Relaxed structures from a DFT study of the ligand transfer F* + NbCl5 → Cl* + NbFCl4, which hands Cl to a top Zr atom (originally bonded to 6 F) on β-ZrF4(100)

They can include metastable forms and reference structures, such as a clean host or a free molecule. Learned potentials proposed many of the starting structures, and made any amorphous part.

A slab (Cl5F128NbZr32), relaxed in r2SCAN+rVV10 with the first 54 atoms held:
166
Lattice="12.5928 0 0 3.1541 12.1914 0 0 0 30" pbc="T T F"
F 8.293 0.229 6.013
F 3.203 1.425 6
F 3.574 6.325 6.014
F 11.076 7.521 6
F 10.513 4.226 6.604
F 6.764 6.041 6.618
F 5.794 10.322 6.604
F 14.638 12.137 6.617
F 1.495 4.386 6.896
F 9.369 10.482 6.896
F 5.878 0.895 7.079
F 13.751 6.991 7.079
F 4.005 3.724 7.285
F 11.879 9.819 7.285
Zr 4.113 1.719 7.613
Zr 2.83 5.574 7.57
Zr 11.987 7.815 7.613
Zr 10.704 11.67 7.57
F 10.845 2.102 8.087
F 6.126 8.197 8.088
F 8.74 5.354 8.188
F 4.021 11.45 8.188
F 11.486 5.972 8.32
F 6.767 12.068 8.32
F 4.787 5.819 8.4
F 12.66 11.915 8.4
Zr 11.532 0.152 8.48
Zr 10.416 4.125 8.471
Zr 6.812 6.248 8.48
Zr 5.697 10.221 8.471
F 7.436 0.999 9.049
F 2.662 2.151 9
F 2.717 7.094 9.049
F 10.536 8.247 9.001
F 0.376 1.393 9.327
F 5.309 2.244 9.284
F 8.855 3.015 9.265
F 12.305 3.808 9.312
F 6.688 4.335 9.289
F 8.249 7.488 9.327
F 13.182 8.34 9.285
F 4.135 9.111 9.265
F 7.586 9.904 9.312
F 14.561 10.431 9.289
F 2.225 4.56 9.396
F 10.1 10.656 9.396
F 10.72 0.757 10.428
Zr 7.088 2.545 10.386
Zr 1.327 2.974 10.4
F 10.132 5.055 10.414
F 6.001 6.853 10.428
Zr 2.369 8.641 10.386
Zr 9.201 9.069 10.4
F 5.413 11.15 10.414
F 1.834 1.198 11.447
F 14.086 7.048 11.445
F 9.704 7.285 11.447
F 6.209 0.962 11.455
F 8.642 1.647 11.492
F 3.098 3.347 11.488
F 8.028 4.056 11.46
F 3.923 7.741 11.484
F 10.963 9.424 11.494
F 3.309 10.155 11.457
F 8.66 10.742 11.532
F 12.279 2.463 11.564
F 5.62 3.477 11.551
F 13.403 4.639 11.554
F 7.563 8.555 11.563
F 13.499 9.573 11.557
Zr 9.383 5.391 12.342
Zr 4.661 11.489 12.343
F 12.211 0.102 12.365
Zr 10.611 1.465 12.368
F 10.289 3.487 12.395
F 7.496 6.195 12.368
Zr 5.889 7.564 12.369
F 5.575 9.589 12.384
F 12.964 11.784 12.744
F 5.098 5.683 12.755
F 11.392 5.681 12.776
F 6.665 11.783 12.776
F 2.697 5.192 13.142
F 12.476 7.881 13.146
F 10.557 11.26 13.096
F 4.614 1.789 13.18
Zr 4.297 3.816 13.164
Zr 13.404 5.996 13.169
Zr 12.175 9.914 13.17
Zr 8.674 12.069 13.162
F 1.501 0.663 13.965
F 6.914 1.219 13.991
F 9.292 1.782 13.98
F 2.646 2.853 14.019
F 6.238 3.636 14.049
F 8.609 4.333 14.019
F 9.393 6.75 13.963
F 2.172 7.373 13.981
F 4.572 7.893 13.961
F 8.383 10.125 14.031
F 3.894 10.436 14.009
F 11.807 1.87 14.091
F 13.076 4.068 14.055
F 7.094 7.965 14.078
F 10.561 8.927 14.076
F 14.074 9.754 14.089
F 4.862 0.157 15.102
Zr 0.984 2.324 15.147
Zr 7.8 2.709 15.099
F 4.19 4.588 15.103
F 12.735 6.3 15.126
Zr 8.863 8.395 15.144
Zr 3.109 8.842 15.135
F 12.004 10.748 15.083
F 9.651 3.225 16.034
F 4.895 9.253 16.094
F 2.65 1.496 16.2
F 6.033 2.209 16.177
F 1.904 3.92 16.246
F 8.083 6.748 16.191
F 3.518 7.03 16.165
F 0.28 0.695 16.265
F 8.27 1 16.262
F 10.494 7.509 16.258
F 13.959 8.321 16.254
F 9.765 9.968 16.27
F 12.19 3.074 16.488
F 7.434 4.183 16.535
F 7.454 9.14 16.472
F 2.699 10.375 16.478
Zr 3.379 5.149 17.035
Zr 11.235 11.232 17.046
Zr 4.497 1.113 17.061
F 5.459 5.714 17.106
Zr 12.4 7.23 17.068
F 6.721 11.47 17.195
F 13.281 11.625 17.152
F 11.55 5.325 17.262
F 11.956 9.276 17.349
F 4.11 3.22 17.381
F 9.382 12.156 17.389
F 14.126 6.066 17.455
Zr 10.586 3.552 17.827
Zr 7.322 5.735 17.898
Zr 5.996 9.563 17.948
Zr 15.192 11.882 17.939
F 11.038 1.525 18.054
F 9.298 5.307 18.176
F 4.449 10.98 18.181
F 7.084 7.639 18.461
F 8.957 2.885 18.578
F 4.614 8.387 18.554
F 4.4 1.148 18.933
F 3.626 5.35 18.885
F 12.221 7.221 18.941
F 11.338 11.329 18.918
Cl 0.943 1.3 19.425
F 14.593 10.915 19.434
F 6.835 4.932 19.522
F 6.84 10.1 19.548
F 11.587 3.708 19.577
Cl 1.648 4.126 20.722
Cl 10.704 1.337 21.124
Nb 12.517 2.74 21.316
Cl 11.445 4.273 22.586
Cl 1.006 1.595 22.915

A slab (Cl5F128NbZr32), relaxed in r2SCAN+rVV10 with the first 54 atoms held:
166
Lattice="12.5928 0 0 3.1541 12.1914 0 0 0 30" pbc="T T F"
F 8.293 0.229 6.013
F 3.203 1.425 6
F 3.574 6.325 6.014
F 11.076 7.521 6
F 10.513 4.226 6.604
F 6.764 6.041 6.618
F 5.794 10.322 6.604
F 14.638 12.137 6.617
F 1.495 4.386 6.896
F 9.369 10.482 6.896
F 5.878 0.895 7.079
F 13.751 6.991 7.079
F 4.005 3.724 7.285
F 11.879 9.819 7.285
Zr 4.113 1.719 7.613
Zr 2.83 5.574 7.57
Zr 11.987 7.815 7.613
Zr 10.704 11.67 7.57
F 10.845 2.102 8.087
F 6.126 8.197 8.088
F 8.74 5.354 8.188
F 4.021 11.45 8.188
F 11.486 5.972 8.32
F 6.767 12.068 8.32
F 4.787 5.819 8.4
F 12.66 11.915 8.4
Zr 11.532 0.152 8.48
Zr 10.416 4.125 8.471
Zr 6.812 6.248 8.48
Zr 5.697 10.221 8.471
F 7.436 0.999 9.049
F 2.662 2.151 9
F 2.717 7.094 9.049
F 10.536 8.247 9.001
F 0.376 1.393 9.327
F 5.309 2.244 9.284
F 8.855 3.015 9.265
F 12.305 3.808 9.312
F 6.688 4.335 9.289
F 8.249 7.488 9.327
F 13.182 8.34 9.285
F 4.135 9.111 9.265
F 7.586 9.904 9.312
F 14.561 10.431 9.289
F 2.225 4.56 9.396
F 10.1 10.656 9.396
F 10.72 0.757 10.428
Zr 7.088 2.545 10.386
Zr 1.327 2.974 10.4
F 10.132 5.055 10.414
F 6.001 6.853 10.428
Zr 2.369 8.641 10.386
Zr 9.201 9.069 10.4
F 5.413 11.15 10.414
F 14.083 7.044 11.433
F 9.702 7.285 11.448
F 6.216 0.958 11.453
F 1.831 1.195 11.455
F 8.644 1.646 11.489
F 3.088 3.345 11.505
F 8.029 4.054 11.46
F 13.397 4.644 11.54
F 3.92 7.74 11.485
F 10.963 9.427 11.494
F 3.31 10.155 11.456
F 8.661 10.744 11.533
F 12.282 2.463 11.57
F 5.621 3.477 11.554
F 7.561 8.556 11.562
F 13.498 9.571 11.556
Zr 9.381 5.386 12.343
Zr 4.66 11.488 12.345
F 12.212 0.102 12.365
Zr 10.608 1.463 12.368
F 10.29 3.484 12.395
F 7.493 6.192 12.367
Zr 5.885 7.562 12.366
F 5.572 9.587 12.385
F 5.091 5.683 12.75
F 12.962 11.781 12.739
F 11.39 5.676 12.775
F 6.662 11.784 12.78
F 12.473 7.882 13.137
F 10.558 11.262 13.105
F 4.616 1.788 13.159
Zr 4.306 3.816 13.18
F 2.69 5.177 13.156
Zr 13.406 5.995 13.15
Zr 12.173 9.915 13.171
Zr 8.677 12.076 13.16
F 2.184 7.38 13.946
F 1.49 0.656 13.987
F 6.91 1.217 14.008
F 9.29 1.776 13.978
F 13.082 4.037 14.027
F 8.615 4.331 14.023
F 9.389 6.75 13.958
F 4.576 7.892 13.967
F 8.375 10.131 14.027
F 3.881 10.436 14.006
F 11.799 1.846 14.105
F 2.673 2.836 14.062
F 6.238 3.63 14.061
F 7.087 7.962 14.071
F 10.558 8.933 14.073
F 14.071 9.757 14.08
F 4.833 0.175 15.093
Zr 0.972 2.327 15.143
Zr 7.821 2.709 15.128
F 4.2 4.612 15.111
F 12.752 6.29 15.09
Zr 8.851 8.391 15.128
Zr 3.097 8.835 15.126
F 12.019 10.755 15.097
F 9.613 3.19 16.083
F 4.872 9.284 16.084
F 6.046 2.2 16.196
F 1.895 3.933 16.229
F 8.065 6.751 16.192
F 3.512 7.033 16.173
F 10.464 7.539 16.241
F 13.949 8.299 16.214
F 9.738 9.986 16.248
F 0.246 0.658 16.327
F 8.259 0.967 16.266
F 2.59 1.484 16.253
F 12.196 3.063 16.478
F 7.397 4.205 16.539
F 7.44 9.132 16.457
F 15.221 10.37 16.48
Zr 4.481 1.116 17.045
Zr 3.355 5.148 17.049
Zr 12.376 7.218 17.036
Zr 11.195 11.214 17.042
F 11.482 5.357 17.121
F 5.413 5.718 17.206
F 6.725 11.453 17.168
F 4.104 3.21 17.34
F 11.969 9.275 17.286
F 13.237 11.685 17.298
F 14.096 6.073 17.438
F 9.358 12.16 17.399
Zr 10.653 3.579 17.92
Zr 7.325 5.737 17.911
Zr 5.996 9.562 17.927
Zr 15.183 11.862 17.941
F 4.445 11.018 18.115
F 11.251 1.537 18.17
F 9.279 5.298 18.208
F 7.064 7.654 18.462
F 4.582 8.406 18.508
F 9.045 2.817 18.64
F 4.325 1.137 18.914
F 3.471 5.217 18.919
F 12.174 7.23 18.906
F 11.183 11.13 18.919
F 14.489 10.481 19.274
F 11.678 3.921 19.468
F 6.834 4.924 19.529
F 6.78 10.131 19.544
Cl 0.367 0.486 20.232
Cl 9.836 0.33 20.888
Cl 3.876 9.633 21.329
Nb 14.586 10.94 21.41
Cl 13.126 9.255 21.719
Cl 14.939 11.691 23.5

A slab (Cl5F128NbZr32), relaxed in r2SCAN+rVV10 with the first 54 atoms held:
166
Lattice="12.5928 0 0 3.1541 12.1914 0 0 0 30" pbc="T T F"
F 8.293 0.229 6.013
F 3.203 1.425 6
F 3.574 6.325 6.014
F 11.076 7.521 6
F 10.513 4.226 6.604
F 6.764 6.041 6.618
F 5.794 10.322 6.604
F 14.638 12.137 6.617
F 1.495 4.386 6.896
F 9.369 10.482 6.896
F 5.878 0.895 7.079
F 13.751 6.991 7.079
F 4.005 3.724 7.285
F 11.879 9.819 7.285
Zr 4.113 1.719 7.613
Zr 2.83 5.574 7.57
Zr 11.987 7.815 7.613
Zr 10.704 11.67 7.57
F 10.845 2.102 8.087
F 6.126 8.197 8.088
F 8.74 5.354 8.188
F 4.021 11.45 8.188
F 11.486 5.972 8.32
F 6.767 12.068 8.32
F 4.787 5.819 8.4
F 12.66 11.915 8.4
Zr 11.532 0.152 8.48
Zr 10.416 4.125 8.471
Zr 6.812 6.248 8.48
Zr 5.697 10.221 8.471
F 7.436 0.999 9.049
F 2.662 2.151 9
F 2.717 7.094 9.049
F 10.536 8.247 9.001
F 0.376 1.393 9.327
F 5.309 2.244 9.284
F 8.855 3.015 9.265
F 12.305 3.808 9.312
F 6.688 4.335 9.289
F 8.249 7.488 9.327
F 13.182 8.34 9.285
F 4.135 9.111 9.265
F 7.586 9.904 9.312
F 14.561 10.431 9.289
F 2.225 4.56 9.396
F 10.1 10.656 9.396
F 10.72 0.757 10.428
Zr 7.088 2.545 10.386
Zr 1.327 2.974 10.4
F 10.132 5.055 10.414
F 6.001 6.853 10.428
Zr 2.369 8.641 10.386
Zr 9.201 9.069 10.4
F 5.413 11.15 10.414
F 8.027 4.061 11.447
F 14.097 7.048 11.443
F 9.711 7.294 11.448
F 6.208 0.957 11.457
F 1.829 1.192 11.454
F 8.641 1.646 11.487
F 3.096 3.337 11.495
F 13.398 4.639 11.547
F 3.923 7.74 11.481
F 10.967 9.441 11.489
F 13.495 9.582 11.546
F 3.309 10.154 11.459
F 8.673 10.745 11.537
F 12.281 2.461 11.567
F 5.625 3.466 11.567
F 7.56 8.561 11.561
Zr 9.381 5.391 12.338
F 12.209 0.098 12.372
Zr 10.612 1.464 12.369
F 10.288 3.484 12.391
F 7.499 6.205 12.358
Zr 5.88 7.563 12.369
F 5.571 9.589 12.388
Zr 4.661 11.486 12.351
F 5.104 5.679 12.753
F 11.389 5.675 12.769
F 6.667 11.78 12.792
F 12.959 11.778 12.751
F 2.699 5.192 13.122
F 12.473 7.879 13.102
F 10.562 11.255 13.138
F 4.608 1.781 13.195
Zr 4.297 3.817 13.177
Zr 13.405 5.993 13.16
Zr 12.176 9.904 13.157
Zr 8.681 12.076 13.165
F 1.499 0.653 13.982
F 6.919 1.236 13.981
F 9.297 1.774 13.967
F 2.653 2.852 14.038
F 8.581 4.333 13.986
F 9.386 6.75 13.963
F 2.157 7.357 14.013
F 4.554 7.889 13.964
F 8.37 10.118 14.013
F 3.888 10.429 14.016
F 11.815 1.865 14.097
F 6.211 3.627 14.088
F 13.092 4.07 14.063
F 7.075 7.966 14.075
F 10.568 8.92 14.073
F 14.065 9.746 14.078
F 4.91 0.144 15.133
Zr 7.822 2.717 15.108
F 4.176 4.634 15.102
F 12.687 6.331 15.081
Zr 8.84 8.398 15.129
F 12.016 10.726 15.124
Zr 0.984 2.319 15.159
Zr 3.1 8.844 15.159
F 9.624 3.231 15.996
F 4.91 9.241 16.101
F 8.3 0.932 16.221
F 2.655 1.474 16.218
F 6.107 2.161 16.235
F 1.921 3.899 16.25
F 8.043 6.765 16.175
F 3.496 7.06 16.22
F 13.877 8.356 16.244
F 9.771 10.03 16.207
F 0.284 0.651 16.305
F 10.447 7.569 16.268
F 12.22 3.056 16.49
F 7.395 4.233 16.489
F 7.476 9.168 16.482
F 2.705 10.349 16.494
Zr 12.358 7.205 17.035
Zr 11.249 11.215 17.004
Zr 4.517 1.107 17.071
Zr 3.361 5.142 17.054
F 11.479 5.332 17.079
F 5.407 5.71 17.221
F 6.729 11.477 17.233
F 13.257 11.544 17.223
F 4.143 3.201 17.331
F 14.088 6.062 17.377
F 11.863 9.288 17.471
F 9.441 12.121 17.476
F 10.939 1.511 17.913
Zr 10.6 3.576 17.867
Zr 7.338 5.724 17.91
Zr 5.994 9.548 17.962
Zr 15.213 11.937 17.974
F 9.307 5.387 18.19
F 4.428 10.923 18.221
F 8.875 2.961 18.495
F 7.096 7.637 18.451
F 4.633 8.354 18.584
F 4.46 1.157 18.944
F 3.432 5.186 18.925
F 12.207 7.089 18.901
F 11.422 11.493 19.02
F 0.334 0.809 19.271
F 11.577 3.802 19.463
F 6.84 4.949 19.544
F 6.878 10.079 19.546
Cl 14.232 10.368 19.764
Cl 9.956 1.11 20.758
Cl 11.319 9.139 20.757
Nb 12.087 11.272 21.07
Cl 10.114 12.136 21.717
Cl 13.043 10.85 23.061

A slab (Cl5F128NbZr32), relaxed in r2SCAN+rVV10 with the first 54 atoms held:
166
Lattice="12.5928 0 0 3.1541 12.1914 0 0 0 30" pbc="T T F"
F 8.293 0.229 6.013
F 3.203 1.425 6
F 3.574 6.325 6.014
F 11.076 7.521 6
F 10.513 4.226 6.604
F 6.764 6.041 6.618
F 5.794 10.322 6.604
F 14.638 12.137 6.617
F 1.495 4.386 6.896
F 9.369 10.482 6.896
F 5.878 0.895 7.079
F 13.751 6.991 7.079
F 4.005 3.724 7.285
F 11.879 9.819 7.285
Zr 4.113 1.719 7.613
Zr 2.83 5.574 7.57
Zr 11.987 7.815 7.613
Zr 10.704 11.67 7.57
F 10.845 2.102 8.087
F 6.126 8.197 8.088
F 8.74 5.354 8.188
F 4.021 11.45 8.188
F 11.486 5.972 8.32
F 6.767 12.068 8.32
F 4.787 5.819 8.4
F 12.66 11.915 8.4
Zr 11.532 0.152 8.48
Zr 10.416 4.125 8.471
Zr 6.812 6.248 8.48
Zr 5.697 10.221 8.471
F 7.436 0.999 9.049
F 2.662 2.151 9
F 2.717 7.094 9.049
F 10.536 8.247 9.001
F 0.376 1.393 9.327
F 5.309 2.244 9.284
F 8.855 3.015 9.265
F 12.305 3.808 9.312
F 6.688 4.335 9.289
F 8.249 7.488 9.327
F 13.182 8.34 9.285
F 4.135 9.111 9.265
F 7.586 9.904 9.312
F 14.561 10.431 9.289
F 2.225 4.56 9.396
F 10.1 10.656 9.396
F 10.72 0.757 10.428
Zr 7.088 2.545 10.386
Zr 1.327 2.974 10.4
F 10.132 5.055 10.414
F 6.001 6.853 10.428
Zr 2.369 8.641 10.386
Zr 9.201 9.069 10.4
F 5.413 11.15 10.414
F 6.208 0.959 11.449
F 14.082 7.047 11.44
F 9.705 7.285 11.449
F 1.833 1.197 11.451
F 8.642 1.646 11.491
F 3.093 3.348 11.498
F 8.029 4.053 11.462
F 13.4 4.639 11.549
F 3.92 7.739 11.484
F 10.967 9.429 11.485
F 3.31 10.154 11.459
F 8.662 10.74 11.535
F 12.281 2.462 11.567
F 5.622 3.476 11.556
F 7.564 8.554 11.562
F 13.499 9.572 11.554
Zr 9.382 5.389 12.344
Zr 4.662 11.49 12.345
F 12.212 0.101 12.367
Zr 10.61 1.464 12.369
F 10.29 3.485 12.394
F 7.493 6.191 12.368
Zr 5.886 7.562 12.366
F 5.574 9.587 12.381
F 12.963 11.783 12.744
F 5.093 5.683 12.754
F 11.39 5.679 12.777
F 6.664 11.785 12.779
F 12.473 7.883 13.147
F 10.559 11.268 13.097
F 4.612 1.789 13.167
Zr 4.301 3.816 13.175
F 2.693 5.184 13.155
Zr 13.404 5.993 13.16
Zr 12.171 9.913 13.164
Zr 8.678 12.077 13.159
F 1.496 0.661 13.976
F 6.911 1.231 13.991
F 9.294 1.779 13.98
F 2.659 2.849 14.047
F 13.077 4.054 14.05
F 8.619 4.328 14.028
F 9.386 6.744 13.962
F 2.178 7.379 13.958
F 4.574 7.889 13.963
F 10.533 8.931 14.039
F 8.368 10.141 14.034
F 3.901 10.433 14.011
F 11.804 1.859 14.099
F 6.235 3.639 14.064
F 7.09 7.966 14.071
F 14.08 9.76 14.075
F 4.858 0.18 15.1
Zr 7.815 2.71 15.117
F 4.194 4.601 15.115
F 12.756 6.3 15.106
Zr 8.854 8.399 15.13
Zr 3.099 8.836 15.123
F 11.998 10.713 15.084
Zr 0.974 2.324 15.152
F 9.613 3.175 16.093
F 4.886 9.239 16.097
F 8.248 0.964 16.248
F 2.633 1.496 16.226
F 6.044 2.207 16.198
F 8.079 6.754 16.191
F 3.505 7.031 16.17
F 10.487 7.543 16.227
F 13.941 8.326 16.233
F 0.278 0.684 16.3
F 1.903 3.923 16.251
F 9.749 9.985 16.256
F 12.197 3.051 16.503
F 7.413 4.198 16.545
F 7.446 9.137 16.459
F 2.697 10.372 16.464
Zr 3.367 5.151 17.04
Zr 11.223 11.222 17.045
Zr 4.494 1.111 17.051
F 11.498 5.346 17.142
Zr 12.383 7.221 17.052
F 13.275 11.629 17.12
F 5.431 5.719 17.168
F 6.734 11.457 17.157
F 4.112 3.217 17.385
F 14.107 6.071 17.446
F 11.941 9.275 17.363
F 9.364 12.156 17.422
Zr 10.635 3.57 17.909
Zr 7.333 5.742 17.905
Zr 5.99 9.575 17.928
Zr 15.17 11.856 17.928
F 11.058 1.49 18.118
F 4.475 11.036 18.149
F 9.295 5.33 18.204
F 7.058 7.652 18.449
F 4.595 8.444 18.586
F 9.019 2.906 18.708
F 4.285 1.117 18.927
F 3.532 5.298 18.911
F 12.171 7.19 18.92
F 11.331 11.345 18.916
F 0.524 0.898 19.326
F 11.753 3.799 19.44
F 6.825 4.965 19.539
F 6.849 10.118 19.527
Cl 14.446 10.513 19.718
Cl 2.111 3.125 20.304
Nb 0.891 1.501 21.253
Cl 11.243 1.48 21.501
Cl 5.083 11.732 21.516
Cl 1.267 2.237 23.366

A slab (Cl5F128NbZr32), relaxed in r2SCAN+rVV10 with the first 54 atoms held:
166
Lattice="12.5928 0 0 3.1541 12.1914 0 0 0 30" pbc="T T F"
F 8.293 0.229 6.013
F 3.203 1.425 6
F 3.574 6.325 6.014
F 11.076 7.521 6
F 10.513 4.226 6.604
F 6.764 6.041 6.618
F 5.794 10.322 6.604
F 14.638 12.137 6.617
F 1.495 4.386 6.896
F 9.369 10.482 6.896
F 5.878 0.895 7.079
F 13.751 6.991 7.079
F 4.005 3.724 7.285
F 11.879 9.819 7.285
Zr 4.113 1.719 7.613
Zr 2.83 5.574 7.57
Zr 11.987 7.815 7.613
Zr 10.704 11.67 7.57
F 10.845 2.102 8.087
F 6.126 8.197 8.088
F 8.74 5.354 8.188
F 4.021 11.45 8.188
F 11.486 5.972 8.32
F 6.767 12.068 8.32
F 4.787 5.819 8.4
F 12.66 11.915 8.4
Zr 11.532 0.152 8.48
Zr 10.416 4.125 8.471
Zr 6.812 6.248 8.48
Zr 5.697 10.221 8.471
F 7.436 0.999 9.049
F 2.662 2.151 9
F 2.717 7.094 9.049
F 10.536 8.247 9.001
F 0.376 1.393 9.327
F 5.309 2.244 9.284
F 8.855 3.015 9.265
F 12.305 3.808 9.312
F 6.688 4.335 9.289
F 8.249 7.488 9.327
F 13.182 8.34 9.285
F 4.135 9.111 9.265
F 7.586 9.904 9.312
F 14.561 10.431 9.289
F 2.225 4.56 9.396
F 10.1 10.656 9.396
F 10.72 0.757 10.428
Zr 7.088 2.545 10.386
Zr 1.327 2.974 10.4
F 10.132 5.055 10.414
F 6.001 6.853 10.428
Zr 2.369 8.641 10.386
Zr 9.201 9.069 10.4
F 5.413 11.15 10.414
F 6.193 0.957 11.438
F 1.827 1.193 11.436
F 14.104 7.046 11.441
F 8.632 1.644 11.504
F 12.27 2.461 11.543
F 3.102 3.341 11.488
F 8.023 4.056 11.472
F 9.705 7.283 11.453
F 3.927 7.739 11.483
F 10.955 9.44 11.5
F 13.498 9.593 11.54
F 3.31 10.148 11.463
F 8.667 10.745 11.527
F 5.62 3.466 11.561
F 13.4 4.634 11.561
F 7.566 8.552 11.567
Zr 9.384 5.389 12.349
Zr 4.658 11.483 12.343
F 12.201 0.092 12.369
Zr 10.608 1.466 12.364
F 10.279 3.487 12.378
F 7.498 6.194 12.384
Zr 5.883 7.562 12.371
F 5.576 9.584 12.38
F 5.105 5.681 12.762
F 11.388 5.679 12.774
F 6.671 11.778 12.769
F 12.949 11.794 12.76
F 2.71 5.204 13.119
F 12.486 7.887 13.086
F 10.55 11.248 13.149
Zr 8.679 12.076 13.147
F 4.604 1.788 13.206
Zr 4.294 3.82 13.175
Zr 13.408 6.001 13.163
Zr 12.189 9.911 13.172
F 1.51 0.674 13.921
F 6.93 1.259 13.92
F 9.331 1.809 14.023
F 11.825 1.928 14.025
F 2.625 2.878 14.002
F 9.381 6.749 13.977
F 2.163 7.344 14.032
F 4.559 7.885 13.967
F 8.37 10.101 13.995
F 3.924 10.43 14.031
F 6.231 3.655 14.056
F 13.091 4.116 14.097
F 8.651 4.318 14.07
F 7.076 7.97 14.086
F 10.573 8.897 14.068
F 14.11 9.731 14.061
F 4.908 0.114 15.096
Zr 0.976 2.301 15.13
Zr 7.789 2.695 15.105
F 4.171 4.593 15.135
F 12.658 6.386 15.076
Zr 8.858 8.423 15.117
F 12.052 10.675 15.096
Zr 3.115 8.838 15.169
F 12.751 0.655 16.089
F 2.659 1.443 16.097
F 7.99 6.71 16.139
F 4.918 9.197 16.125
F 8.212 0.92 16.197
F 6.027 2.158 16.168
F 3.514 6.999 16.221
F 9.772 10.011 16.207
F 9.44 3.125 16.333
F 1.869 3.859 16.284
F 10.398 7.539 16.301
F 13.946 8.335 16.271
F 12.121 3.042 16.431
F 7.265 4.222 16.475
F 7.491 9.1 16.524
F 2.733 10.364 16.497
Zr 4.466 1.063 17.046
F 11.501 5.33 17.044
Zr 12.359 7.238 17.026
Zr 3.31 5.1 17.072
Zr 11.258 11.221 17.055
F 6.65 11.43 17.137
F 13.284 11.637 17.16
F 4.102 3.168 17.356
F 5.38 5.685 17.369
F 14.058 6.049 17.394
F 11.926 9.259 17.378
F 9.357 12.129 17.426
Zr 7.337 5.757 17.807
Zr 10.776 3.607 17.921
Zr 15.267 11.972 17.945
F 9.27 5.216 18.022
Zr 6.003 9.545 17.978
F 10.904 1.568 18.119
F 4.405 10.812 18.288
F 7.206 7.582 18.523
F 4.748 8.234 18.595
F 4.289 1.056 18.911
Cl 1.048 1.424 18.888
F 3.373 5.145 18.946
F 12.116 7.125 18.888
F 11.327 11.331 18.931
F 9.262 3.104 19.31
F 11.833 4.055 19.404
F 7.076 4.692 19.489
F 6.941 10.076 19.526
F 14.565 11.197 19.509
Cl 6.839 1.837 20.092
Nb 8.141 3.458 21.035
Cl 9.375 5.407 21.136
Cl 9.468 2.168 22.289
Cl 6.607 4.107 22.552
